{"compound": "Cd7Se6Te", "space_group": "R3m", "system": "neutral Cd vacancy (site 7 of 7), 42-atom cell", "method": "r²SCAN", "theoretical energy gap between occupied and unoccupied states [eV]": 0.000}
{"compound": "BiSO", "space_group": "I4/mmm", "system": "neutral vacant Bi site, 30-atom simulation cell", "method": "DD-RSH-CAM", "theoretical energy gap between occupied and unoccupied states [eV]": 0.000}
{"compound": "WCl₃Br", "space_group": "C2/m", "method": "HSE06+D3(BJ)", "theoretical energy gap between occupied and unoccupied states [eV]": 1.081}
{"compound": "GaSc₆N₇", "space_group": "I4/mmm", "system": "C on the N site (site 1 of 4), C doping level: 14.3%", "method": "DSH", "theoretical energy gap between occupied and unoccupied states [eV]": 0.000}
{"compound": "uranous-uranic oxide", "space_group": "P6̄2m", "method": "HSE06", "theoretical energy gap between occupied and unoccupied states [eV]": 0.000, "highest spin magnetic moment among all atomic sites [μB]": 0.585}
{"compound": "CdCu₂GeSTe₃", "space_group": "Cm", "method": "HSE06", "theoretical energy gap between occupied and unoccupied states [eV]": 0.843}
{"compound": "In2NP", "space_group": "P3m1", "system": "neutral H interstitial, 32-atom cell", "method": "HSE06", "theoretical energy gap between occupied and unoccupied states [eV]": 0.000}
{"compound": "ordered In₀.₆₂₅Ga₀.₃₇₅As₀.₅Sb₀.₅", "space_group": "P1", "method": "r2SCANh+SOC", "theoretical energy gap between occupied and unoccupied states [eV]": 0.118}
{"compound": "hexagonal germanium(II) selenide", "method": "LDA", "theoretical energy gap between occupied and unoccupied states [eV]": 0.000}
{"compound": "Sn₂AgAs₃", "space_group": "Cc", "system": "S on the As site (site 1 of 3), 1 of 18 replaced", "method": "LDA", "theoretical energy gap between occupied and unoccupied states [eV]": 0.000}
{"compound": "AlGa₅AsSb₅", "space_group": "P3m1", "system": "Cd on the Ga site (site 2 of 5), 1 of 15 replaced", "method": "HSE06", "theoretical energy gap between occupied and unoccupied states [eV]": 0.000}
{"compound": "ordered Hg₀.₅Zn₀.₅Te", "space_group": "P3m1", "system": "Sb on the Te site (next to 4 Hg), 1 of 16 replaced", "method": "vdW-DF2", "theoretical energy gap between occupied and unoccupied states [eV]": 0.000}
{"compound": "NiHg₂TeO₆", "space_group": "R3̄", "system": "neutral antisite Te on the Hg sublattice, 40-atom simulation cell", "method": "HSE06", "remark": "not the ground state", "theoretical energy gap between occupied and unoccupied states [eV]": 1.153, "total magnetic moment per cell [μB]": 8, "highest spin magnetic moment among all atomic sites [μB]": 1.759}
{"compound": "chalcopyrite zinc tin diarsenide", "system": "Te on the Zn site, 1 of 8 replaced", "method": "PBEsol", "theoretical energy gap between occupied and unoccupied states [eV]": 0.000}
{"compound": "Sn₂TlBr₅", "space_group": "Fmmm", "system": "Cd on the Tl site, 1 of 4 replaced", "method": "B1WC", "theoretical energy gap between occupied and unoccupied states [eV]": 1.319, "total magnetic moment per cell [μB]": 1, "highest spin magnetic moment among all atomic sites [μB]": 0.346}
{"compound": "MgTa2O6", "space_group": "P42/mnm", "system": "Re substituting for Ta, 1 in 8", "method": "HSE06", "theoretical energy gap between occupied and unoccupied states [eV]": 1.369, "total magnetic moment per cell [μB]": 2, "highest spin magnetic moment among all atomic sites [μB]": 1.142}
{"compound": "AlCuRu", "space_group": "F4̄3m", "system": "Rh on the Ru site, 1 of 8 replaced", "method": "HSE06", "theoretical energy gap between occupied and unoccupied states [eV]": 0.000}
{"compound": "ordered InP₀.₅Sb₀.₅", "space_group": "Pm", "system": "neutral vacant In site (site 5 of 6), 24-atom simulation cell", "method": "r2SCAN+D3(BJ)-ATM", "theoretical energy gap between occupied and unoccupied states [eV]": 0.000}
{"compound": "orthorhombic calcium titanium trioxide", "space_group": "Pnma", "system": "Co on the Ca site, 1 of 8 replaced", "method": "HSE06", "theoretical energy gap between occupied and unoccupied states [eV]": 3.356, "total magnetic moment per cell [μB]": 3, "highest spin magnetic moment among all atomic sites [μB]": 2.665}
{"compound": "ZnCd₅Te₆", "space_group": "R3", "system": "Cl on the Te site (site 3 of 4), 1 of 12 replaced", "method": "HSE06", "theoretical energy gap between occupied and unoccupied states [eV]": 0.000}
{"compound": "Cu₃K₂Ge₅O₁₄", "space_group": "P1̄", "system": "In on the Ge site (site 3 of 3), 1 of 5 replaced", "method": "MS0", "theoretical energy gap between occupied and unoccupied states [eV]": 0.092}
{"compound": "Ga₄CaO₇", "space_group": "C2/c", "system": "Ir on the Ga site (site 2 of 2), 1 of 8 replaced", "method": "SG4", "theoretical energy gap between occupied and unoccupied states [eV]": 0.336}
{"compound": "chalcopyrite cadmium silicon diarsenide", "system": "Ru on the Cd site, 1 of 10 replaced", "method": "LDA", "remark": "doubtful: the moment doesn't fit the electron count, so bands are partly filled on this k-mesh", "theoretical energy gap between occupied and unoccupied states [eV]": 0.000}
{"compound": "OsRuTe₄", "space_group": "P2/m", "system": "Bi on the Os site, 1 of 4 replaced", "method": "LDA", "theoretical energy gap between occupied and unoccupied states [eV]": 0.000}
{"compound": "CuK₄RbO₂Se", "space_group": "P4/mmm", "system": "Cs on the Rb site, 1 of 4 replaced", "method": "DD-r2SCANH", "theoretical energy gap between occupied and unoccupied states [eV]": 3.923}
{"compound": "roquesite (copper indium disulfide)", "system": "Ni on the In site, 1 of 10 replaced", "method": "r²SCAN", "theoretical energy gap between occupied and unoccupied states [eV]": 0.000}
{"compound": "Ba5Ta4O15", "space_group": "P-3m1", "system": "Na substituting for Ba (site 1 of 3), 1 in 5", "method": "HISS", "theoretical energy gap between occupied and unoccupied states [eV]": 0.000, "highest spin magnetic moment among all atomic sites [μB]": 0.116}
{"compound": "Al₂InYN₄", "space_group": "I4̄", "system": "neutral vacant In site, 40-atom simulation cell", "method": "sX-LDA", "theoretical energy gap between occupied and unoccupied states [eV]": 0.476, "total magnetic moment per cell [μB]": 3, "highest spin magnetic moment among all atomic sites [μB]": 0.551}
{"compound": "Cu3In2GaSe6", "space_group": "C2", "system": "Mn substituting for Cu (site 2 of 4), 1 in 6", "method": "r²SCAN", "remark": "doubtful: the moment doesn't fit the electron count, so bands are partly filled on this k-mesh", "theoretical energy gap between occupied and unoccupied states [eV]": 0.000}
{"compound": "Ga₂ZnS₂Te₂", "space_group": "P1", "system": "neutral vacant Zn site, 35-atom simulation cell", "method": "PBEsol0", "theoretical energy gap between occupied and unoccupied states [eV]": 1.753}
{"compound": "MoHfO₄", "space_group": "I4₁/amd", "system": "Sb on the Mo site, 1 of 4 replaced", "method": "r2SCAN0", "theoretical energy gap between occupied and unoccupied states [eV]": 1.692, "total magnetic moment per cell [μB]": 5, "highest spin magnetic moment among all atomic sites [μB]": 1.478}
{"compound": "SnGe5", "space_group": "P63mc", "method": "rev-vdW-DF2", "theoretical energy gap between occupied and unoccupied states [eV]": 0.000}